Computed values

We ran a mean-field microkinetic model on rev-vdW-DF2 (worse than guessing on published processes) on thermal atomic layer deposition of W on W(110) using W(C₆H₆)₂ and 1,3-cyclohexadiene (doses: 10 Pa for 2 s then 100 Pa for 10 s, with 5 s purges, chd: 1,3-cyclohexadiene) (remark: this model missed its lab check; the model has no sink for the precursor's carbon, so any that stays limits growth; no growth of W, with solid WC favoured; that may be false, as this functional puts deposition too far uphill; the lack of growth may be false, as a ligand can't leave in the model) and found that its net per-cycle W growth at 100 °C is 0.00 atoms/nm².